We ran DFT (r2SCAN) on BaCaMg [I4mm] (biaxial ε∥ = +2%, (110) plane) and found that its wavenumber of the lowest-lying optical phonon at the Brillouin zone centre (negative if imaginary) is 81.05 1/cm.